amorphous In-Ga-Zn-O (In:Ga:Zn = 10:1:1), O atom (bonded to 3 In; 3.32 Å from the defect) at an O vacancy (charge +2; the missing O was bonded to 2 In and 1 Zn; nearest metals Zn at 1.9 Å, In at 2.2 Å, In at 2.3 Å, In at 3.2 Å and In at 3.5 Å)
functional: HSE06 on r²SCAN geometries
remark: such values missed their lab check; a learned potential made the glass
¹⁷O quadrupole coupling C_Q (eQV_zz/h): 3.08 MHz

subsurface nitrogen occupying an interstitial position in Al-terminated NiAl(100), 1.5 N atoms/nm², most stable site up to 2.15 Å deep
functional: BEEF-vdW on rescaled rev-vdW-DF2 geometries
remark: the same calculation in rev-vdW-DF2 missed its lab check on pure metals; the clean slab may be magnetic
absorption energy of N relative to NH$_{3}$(g) − 3/2 H$_{2}$(g) (negative = exothermic): 1.73 eV

a single Cu adatom at an A step (with a square microfacet) of Os(0001)
functional: transition-state theory on r²SCAN+rVV10
remark: this method missed its lab check on barriers
single-path rate of terrace migration by hopping at 25 °C: 3.9e+09 s⁻¹
single-path rate of terrace migration by hopping at 100 °C: 1.4e+10 s⁻¹
single-path rate of terrace migration by hopping at 250 °C: 6.1e+10 s⁻¹

ZnEt2 adsorbed on bare diamond(100), with symmetric dimers (2×1), coverage 0.99 per nm², reacted: split into ZnC2H5 (on C) and C2H5 (on C), 1 Zn-C bond opened
functional: ωB97M-V//r²SCAN+rVV10
remark: the same calculation in r2SCAN+rVV10 missed its lab check; other products may be lower
reactive adsorption energy relative to the gas-phase molecule (negative = exothermic): -4.35 eV

GaAs(111)B-2×2 free of foreign adsorbates, reaction Sb(CH3)3(g) → Sb(CH3)2* + CH3* (dissociative adsorption) at two atoms of one trimer (bare As and bare As), 1.66 nm² cell
functional: RPBE//r²SCAN+rVV10
remark: not checked against measurements
adsorption energy before reaction (negative if bound): 0.27 eV
reaction energy at the most stable site found, from separated reactants to product: 0.41 eV

free-standing single-layer hexagonal BN, one impact of a neutral 25 eV H atom, incident along the normal, on a line that passes 0.71 Å from B at the top and 0.73 Å from N at the top, slab at 0 K, depths below the host's highest atom, negative above it
functional: r²SCAN molecular dynamics
remark: one trajectory, not a mean
kinetic energy of the projectile at t = 5.3 fs: 13.94 eV
kinetic energy of the projectile at t = 6.4 fs: 19.93 eV
kinetic energy of the projectile at t = 7.4 fs: 20.79 eV
kinetic energy of the projectile at t = 8.4 fs: 20.93 eV
kinetic energy of the projectile at t = 9.4 fs: 20.90 eV

β-gallium sesquioxide, K at the Ga position, on the Ga site with 6 O neighbours at a mean 2.00 Å, net spin 1 μB at charge +1 and 0 μB at charge 0
functional: r2SCAN
remark: the same atoms are lower as another defect; such barriers missed their lab check, and real ones can be far lower
classical thermal barrier for electron capture from the 1D configuration-coordinate model, starting charge state +1: 0.42 eV

Ta substituting for Si at the (114)[1-10] symmetric tilt grain boundary in C11b WSi2, one solute atom per 0.82 nm²
functional: PBEsol
remark: not checked against measurements
energy of the solute at its most stable segregation site minus that on a substitutional site in bulk WSi$_{2}$: -2.05 eV

amorphous Ga-Zn-O with Ga:Zn = 1:2, Zn atom (bonded to 4 O; to 5 O without the defect; 2.26 Å from the defect) at an O vacancy (charge 0; the missing O was bonded to 1 Ga and 3 Zn; nearest metals Ga at 1.4 Å, Zn at 1.6 Å, Zn at 2.2 Å, Zn at 2.3 Å and Zn at 3.2 Å)
functional: LAK on r²SCAN geometries
remark: such values missed their lab check; a learned potential made the glass
⁶⁷Zn NQCC (C_Q): 15.7 MHz

ZrO$_{2}$($\bar{1}$11) (monoclinic), hydroxylated, 4.5 bridging OH·nm⁻², ordered monolayer of the silanetriol C12H28O3Si (O-H* + R-Si(OH)3 → O-Si(OH)2R* + H2O, R = dodecyl)
functional: rev-vdW-DF2
remark: not checked against measurements; the silanes aren't cross-linked; a small difference, which magnifies errors; at one density or more, includes a rearrangement of the surface; at one density or more, protons moved, so the layer isn't quite the equation's product
differential reaction energy per molecule from 2.25 to 4.51 molecules/nm² (negative = favorable): -1.5 eV

gaseous PF2Br, name: bromodifluorophosphine
functional: G0W0@ωB97X-D3(BJ)//ωB97X-D3(BJ)
ionization energy of occupied level 7, counted from the highest, degenerate levels grouped: 18.0 eV
ionization energy of occupied level 8, counted from the highest, degenerate levels grouped: 19.0 eV

InGaZnO$_{4}$ with an amorphous structure, O atom (bonded to 1 In, 2 Ga and 1 Zn; 2.66 Å from the defect) at an O vacancy holding one H (charge -1; as H on metal; the missing O was bonded to 2 In and 1 Zn; nearest metals In at 1.8 Å, In at 1.9 Å, Zn at 2.2 Å, Ga at 2.8 Å and Ga at 3.0 Å)
functional: r2SCAN
remark: such values missed their lab check; a learned potential made the glass; the structure isn't a minimum in HSE06; it may ionize in a larger cell; metals trap two of the electrons, and in HSE06 such forms are almost never as stable as charge +1; the sign means little, as η is near 1
¹⁷O quadrupole coupling C_Q (eQV_zz/h): 3.55 MHz
quadrupole asymmetry parameter η: 1

elemental silicon-I, complex of Au on a lattice site and Te on a lattice site, charge -1, atom: Te with 3 Si at 2.57 Å and 1 Au at 2.71 Å, part of the defect
functional: r²SCAN ΔSCF
remark: such values missed their lab check, which had only other elements; one k-point can split like atoms by about 0.3 eV
Te 3d core-level binding energy shift relative to substitutional Te on the Si site in charge state +2: -1.40 eV
initial-state component of the Te 3d XPS chemical shift, referenced to tellurium substituting for silicon in the +2 charge state: -1.45 eV
final-state component of the Te 3d CLS (vs. Te_Si with q = +2): 0.05 eV

short-circuited VN(001)/KNbO$_{3}$(001)/VN(001) heterostructure with KNbO$_{3}$ in the tetragonal P4mm phase, 16 cation planes thick, ending in NbO2 below and KO above, rock-salt VN strained to fit the film, started as one domain, polarized away from the top interface
functional: RPBE on r²SCAN+rVV10 geometries
remark: not checked against measurements; sensitive to the k-mesh; carriers spilled into the film in r2SCAN+rVV10, so barriers and fields reflect a pinned band edge, not the interface
out-of-plane E-field in the film (negative if depolarizing): 0.7 MV/cm

gas-phase dissociative electron attachment e⁻ + Hf(allyl)(NMe2)3 → Hf(allyl)(NMe2)2 + NMe2⁻
functional: ωB97M-V//ωB97X-D3(BJ)
remark: not checked against measurements
0 K thermochemical threshold energy: 3.12 eV

solid Ti(iPr-amd)(C5Me5)(Et), molecular crystal, space group P21/c, 8 formula units per primitive cell
functional: rev-vdW-DF2
remark: this method missed its lab check on differences between like compounds; this functional's sublimation energies depend on the pseudopotentials
electronic sublimation energy (no vibrational corrections): 124.8 kJ/mol
ΔH$_{subl}$ at 298 K (est., static energy less 2RT): 119.9 kJ/mol
negative of the intermolecular lattice energy: 129.2 kJ/mol
ΔE$_{intra}$ (crystal conformation → relaxed gas-phase conformation): -4.4 kJ/mol

Ga,V-codoped polar orthorhombic HfO$_{2}$ (Pca2₁) with 9.38% Ga and 9.38% V on the cation sites, stress-free, one quasi-random Hf26Ga3V3O64 cell, single domain, axis 1 the long one and 3 along the polarization as counted from fluorite
functional: r²SCAN+rVV10
remark: not checked against measurements; functionals disagree widely
d$_{33}$,f of a substrate-clamped film along the c axis: -4.07 pm/V

Rh(111) clean surface, reaction BH3 → BH2* + H* (dissociative adsorption), 0.99 nm² cell
functional: r²SCAN+rVV10
remark: not checked against measurements; other bonds change too; r2SCAN+rVV10's magnetism here may be an artefact
reaction energy relative to the separated reactants: -3.09 eV

bare 4H-SiC(11-20), removal of one surface atom as Si(g), 1.07 nm² cell
functional: r²SCAN+rVV10
remark: not checked against measurements; an upper bound
minimum removal energy over the sites sampled, any ligands coming from the surface: 7.31 eV

bare Al(111), ordered monolayer of the alcohol C18H38O (R-OH → RO* + ½ H2, R = octadecyl)
functional: BEEF-vdW on rev-vdW-DF2 geometries
remark: not checked against measurements; a thicker slab binds a little more weakly; a small difference, which magnifies errors
differential reaction energy per molecule from 3.63 to 4.15 molecules/nm² (negative = favorable): -2.1 eV
differential reaction energy per molecule from 4.15 to 4.84 molecules/nm² (negative = favorable): 0.3 eV

Mo(110)-(2×1)-O with O in threefold hollows at half-monolayer coverage, band of the umbrella of CH3 bonded to N (mixed with the antisymmetric deformation of CH3 bonded to N; 2 modes per cell) at the reacting site after the step SiMe3(NMe2) → SiMe3* + NMe2*, 1.1 nm² cell
functional: rev-vdW-DF2
remark: such values missed their lab check in r2SCAN+rVV10; the product may have lower forms
mean harmonic wavenumber weighted by IR intensity: 1359 cm-1

gaseous InC15H34NO, the monomer of In2(C7H16NO)2(tBu)4 (C7H16NO has SMILES CC(C)(C)NCCC[O-]), from the crystal with space group C2/c, 4 formula units per primitive cell, hypothetical packing copied from the Ga analogue, an ordered model of a disordered crystal
functional: rev-vdW-DF2
permanent dipole moment: 5.34 D

amorphous In-Zn-O with In:Zn = 5:1, O atom (neighbours In at 2.13 Å (which has 5 O), In at 2.16 Å (5 O), In at 2.20 Å (6 O), In at 2.42 Å (6 O); 3.38 Å from the defect) at an O vacancy holding two H (charge 0; as two H on metals; the missing O was bonded to 2 In and 1 Zn; nearest metals Zn at 2.0 Å, In at 2.2 Å, In at 2.5 Å, Zn at 2.7 Å and In at 3.5 Å)
functional: HSE06 on r²SCAN geometries
remark: such values missed their lab check; a learned potential made the glass; includes a lasting rearrangement of the glass
¹⁷O quadrupole coupling C_Q (eQV_zz/h): -2.08 MHz
quadrupole asymmetry parameter η: 0.63

one adsorbed tantalum atom at a step with a triangular microfacet (B type) on the (0001) surface of ruthenium
functional: r²SCAN+rVV10
remark: this method missed its lab check on barriers; the slab's magnetism may be an artefact
ledge diffusion barrier, hopping at the foot of the step: 0.708 eV
additional step-edge barrier for hopping down, taken as descent saddle energy minus terrace saddle energy: 0.218 eV
Ehrlich–Schwoebel barrier for exchange (step-descent saddle energy minus terrace saddle energy): 0.203 eV